{"compound": "monoclinic Ba₆IrO₂", "space_group": "C2/c", "method": "r2SCAN+rVV10", "shear modulus μ [GPa]": 6, "modulus of elasticity [GPa]": 15}
{"compound": "BiSbTe3", "space_group": "P21/m", "system": "temperature: 300", "method": "r2SCAN+rVV10", "lattice thermal conductivity along the most conductive direction at room temperature (BTE, r2SCAN) [W/m-K]": 1.85, "isotopically pure average lattice thermal conductivity at room temperature (r2SCAN, BTE) [W/m-K]": 1.33, "Γ_4ph/Γ_total of heat-carrying phonons at room temperature (r2SCAN, BTE) [%]": 8.1, "mean free path above which phonons carry half of the heat at room temperature (Boltzmann transport, r²SCAN) [nm]": 28.2, "lattice thermal conductivity along the a axis at room temperature from the Boltzmann transport equation with r2SCAN [W/m-K]": 1.60, "component of the lattice thermal conductivity tensor along b at room temperature (DFT-r2SCAN, BTE) [W/m-K]": 1.85, "expt.": "BiSbTe3 (R-3m): thermal conductivity 0.6 W/(m K) (single crystal, in the basal plane, 298 K, lattice part, p-type)"}
{"compound": "orthorhombic NbTcB₃(111) slab", "space_group": "Cmcm", "method": "DFT (r2SCAN)", "specific surface energy [J m⁻²]": 2.49}
{"compound": "rhombohedral K₂Mn₂VO₄(AsO₄)", "space_group": "R3", "method": "r2SCAN+U", "magnetization M [Bohr magnetons per atom]": 0.00}
{"compound": "tetragonal Sc₅SiSe₄", "space_group": "I4/m", "method": "linear response in r2SCAN", "EPC constant λ (r2SCAN, SOC-corrected where applicable)": 0.34}
{"compound": "AgAuSiSe3", "space_group": "Cc", "method": "r2SCAN's bands fitted to HSE06's (with spin-orbit coupling)", "Eg of the adopted band structure in HSE06 with spin-orbit interaction [eV]": 1.85}
{"compound": "LaThGe2MoN7", "space_group": "Cmm2", "system": "(010) surface", "method": "DFT (r2SCAN)", "specific surface energy [J m⁻²]": 1.73}
{"compound": "monoclinic Ge₅P₁₂Se₅", "space_group": "Pm", "method": "vdW-DF-cx", "atomic volume [A^3/atom]": 20.4}
{"compound": "trigonal ordered MgIn₀.₂₅Ga₀.₇₅SbSe", "space_group": "P3m1", "method": "r2SCAN+rVV10", "atomic volume [A^3/atom]": 28.3}
{"compound": "tetragonal Be₁₉CrO₂₀", "space_group": "P4₂/mmc", "method": "a learned potential, harmonic, on a structure that the potential relaxed and DFT didn't", "lowest Γ-point optical phonon frequency from a machine-learned potential (negative if imaginary) [cm⁻¹]": 33, "ω_max(Γ) (MLIP, no LO-TO splitting) [cm⁻¹]": 1161, "phonon ω_min over cell-doubling q (ML potential, < 0 if imaginary) [cm⁻¹]": -174, "most negative phonon frequency (MLIP, 0 if no imaginary modes) [cm⁻¹]": -174, "MLIP maximum phonon frequency [cm⁻¹]": 1161}
{"compound": "orthorhombic TaW₅", "space_group": "Cmmm", "system": "spin-orbit: if heavy", "method": "Eliashberg theory (on r2SCAN's linear response, with PBEsol's spin-orbit correction)", "superconducting critical temperature Tc from the isotropic Eliashberg equations [K]": 0.0, "Tc (anisotropic Eliashberg, r2SCAN, any SOC correction included) [K]": 0.0, "EPC constant λ": 0.19, "logarithmic average phonon frequency ω_log in r2SCAN, including any spin-orbit correction [meV]": 18.5, "r2SCAN electronic specific heat coefficient γ, including any spin-orbit correction [mJ/(mol K²)]": 5.90, "λ⟨ω²⟩ (r2SCAN, with any SOC correction) [meV²]": 77}
{"compound": "RaGeAs2", "space_group": "P21/c", "method": "r2SCAN+rVV10", "lattice thermal conductivity along the most conductive direction at room temperature (BTE, r2SCAN) [W/m-K]": 1.75}